DFT results

Cu3WO6 (space group Pa-3, #205), temperature: 300 | Boltzmann equation in PET-OMat, on a structure that the potential relaxed and DFT didn't (remark: without scattering by spins) | lattice thermal conductivity along b at 300 K by the Boltzmann equation in a learned potential: 1.79 W/(m K) | lattice thermal conductivity along c at 300 K by the Boltzmann equation in a learned potential: 1.79 W/(m K)
Mg4NiO5 (space group R-3m, #166), temperature: 300 | Boltzmann equation in PET-OMat, on a structure that the potential relaxed and DFT didn't (remark: without scattering by spins) | lattice thermal conductivity along b at 300 K by the Boltzmann equation in a learned potential: 19.13 W/(m K) | lattice thermal conductivity along c at 300 K by the Boltzmann equation in a learned potential: 12.69 W/(m K)
MgNiO2 (space group P4/mmm, #123), temperature: 300 | Boltzmann equation in PET-OMat, on a structure that the potential relaxed and DFT didn't (remark: without scattering by spins) | lattice thermal conductivity along b at 300 K by the Boltzmann equation in a learned potential: 34.07 W/(m K) | lattice thermal conductivity along c at 300 K by the Boltzmann equation in a learned potential: 30.92 W/(m K)
Ni10Ge3O16 (space group R-3m, #166), temperature: 300 | Boltzmann equation in PET-OMat, on a structure that the potential relaxed and DFT didn't (remark: without scattering by spins) | lattice thermal conductivity along b at 300 K by the Boltzmann equation in a learned potential: 12.77 W/(m K) | lattice thermal conductivity along c at 300 K by the Boltzmann equation in a learned potential: 14.47 W/(m K)
CsMnGaF7 (space group C2), temperature: 300 | Boltzmann equation in PET-OMat, on a structure that the potential relaxed and DFT didn't (remark: without scattering by spins) | lattice thermal conductivity along b at 300 K by the Boltzmann equation in a learned potential: 0.51 W/(m K) | lattice thermal conductivity along c at 300 K by the Boltzmann equation in a learned potential: 1.37 W/(m K)
Mg3NiO4 (space group Pm-3m), temperature: 300 | Boltzmann equation in PET-OMat, on a structure that the potential relaxed and DFT didn't (remark: without scattering by spins) | lattice thermal conductivity along b at 300 K by the Boltzmann equation in a learned potential: 26.32 W/(m K) | lattice thermal conductivity along c at 300 K by the Boltzmann equation in a learned potential: 26.32 W/(m K)
Cd2Ni3TeO8 (space group P4332), temperature: 300 | Boltzmann equation in PET-OMat, on a structure that the potential relaxed and DFT didn't (remark: without scattering by spins) | lattice thermal conductivity along b at 300 K by the Boltzmann equation in a learned potential: 5.66 W/(m K) | lattice thermal conductivity along c at 300 K by the Boltzmann equation in a learned potential: 5.66 W/(m K)
RuBeSi (space group I4mm, #107), temperature: 300, grain: 20 | Boltzmann equation in PET-MAD, on a structure that the potential relaxed and DFT didn't (remark: without scattering by electrons) | lattice thermal conductivity along b at 300 K by the Boltzmann equation in a learned potential: 15.89 W/(m K) | lattice thermal conductivity along c at 300 K by the Boltzmann equation in a learned potential: 19.69 W/(m K) | mean lattice thermal conductivity in grains of 20 nm at 300 K by the Boltzmann equation in a learned potential: 7.24 W/(m K)